monoclinic In₂Al₄As₅P in Cm, no. 8 | PBEsol+D3 (remark: doubtful: it includes the strain energy of another functional's geometry) | alloy formation enthalpy from the Cm parent compounds In₆As₅P and Al₆As₅P: 0.258 meV per atom